{"formula": "CrRh2Pt intermetallic", "sg": "No. 123", "xc": "OFR2", "density of states within about 0.4 eV of the Fermi energy [states/eV per atom]": 1.086, "spin polarization around the Fermi energy [%]": 36.70, "highest spin magnetic moment among all atomic sites [μB]": 2.484}
{"formula": "Ta2WMo2Si3 (tantalum tungsten molybdenum silicide)", "sg": "No. 15", "case": "titanium substituting for tantalum, 1 in every 8 substituted", "xc": "DFT-HSE06", "density of states within about 0.4 eV of the Fermi energy [states/eV per atom]": 0.366}
{"formula": "ScPtPdNi intermetallic", "sg": "No. 47", "case": "gold substituting for palladium, 1 in every 8 substituted", "xc": "DFT-r2SCAN", "density of states within about 0.4 eV of the Fermi energy [states/eV per atom]": 0.591, "spin polarization around the Fermi energy [%]": -50.94, "total magnetic moment per cell [μB]": 3.776, "highest spin magnetic moment among all atomic sites [μB]": 0.489}
{"formula": "MgY2ScC (magnesium yttrium scandium carbide)", "sg": "No. 123", "xc": "DFT-HSE06", "density of states within about 0.4 eV of the Fermi energy [states/eV per atom]": 0.658}
{"formula": "ZrTiSi (zirconium titanium silicide)", "sg": "No. 157", "xc": "LAK", "density of states within about 0.4 eV of the Fermi energy [states/eV per atom]": 0.628}
{"formula": "Ga4Zr8CN3", "sg": "No. 164", "case": "neutral vacant zirconium site (site 4 of 4), 48 atoms/cell", "xc": "HSEsol", "density of states within about 0.4 eV of the Fermi energy [states/eV per atom]": 0.289}
{"formula": "MgScRhPt intermetallic", "sg": "No. 216", "case": "neutral antisite scandium on the rhodium sublattice, 32 atoms/cell", "xc": "DFT-r2SCAN", "density of states within about 0.4 eV of the Fermi energy [states/eV per atom]": 0.380}
{"formula": "Rh2PtIn intermetallic", "sg": "No. 123", "case": "neutral vacant platinum site, 32 atoms/cell", "xc": "HSEsol", "density of states within about 0.4 eV of the Fermi energy [states/eV per atom]": 0.560}
{"formula": "MoPt6Ni5 intermetallic", "sg": "No. 65", "xc": "GAM", "density of states within about 0.4 eV of the Fermi energy [states/eV per atom]": 1.202, "spin polarization around the Fermi energy [%]": -43.51, "highest spin magnetic moment among all atomic sites [μB]": 0.743}
{"formula": "SrCaAuZn3 intermetallic", "sg": "No. 8", "xc": "DFT-r2SCAN", "density of states within about 0.4 eV of the Fermi energy [states/eV per atom]": 0.549}
{"formula": "HfV3C4 (hafnium vanadium carbide)", "sg": "No. 166", "case": "neutral antisite hafnium on the vanadium sublattice (site 1 of 2), 32 atoms/cell", "xc": "DFT-HSE06", "density of states within about 0.4 eV of the Fermi energy [states/eV per atom]": 0.294}
{"formula": "Pt2Sn3 intermetallic", "sg": "No. 194", "case": "aluminum substituting for tin (10-fold site), 16.7% Al doping", "xc": "optB88-vdW", "density of states within about 0.4 eV of the Fermi energy [states/eV per atom]": 0.308}
{"formula": "V2Ru3Ir3 intermetallic", "sg": "No. 187", "xc": "r2SCAN+SOC", "density of states within about 0.4 eV of the Fermi energy [states/eV per atom]": 1.014}
{"formula": "Ta3Mn intermetallic", "sg": "No. 223", "case": "tungsten substituting for tantalum, 1 in every 24 substituted", "xc": "DFT-r2SCAN", "density of states within about 0.4 eV of the Fermi energy [states/eV per atom]": 0.962}
{"formula": "V3Ru intermetallic", "sg": "No. 225", "xc": "DFT-r2SCAN", "density of states within about 0.4 eV of the Fermi energy [states/eV per atom]": 0.661}
{"formula": "PtAu intermetallic", "sg": "No. 194", "case": "neutral antisite gold on the platinum sublattice, 48 atoms/cell", "xc": "DFT (LDA)", "density of states within about 0.4 eV of the Fermi energy [states/eV per atom]": 0.686}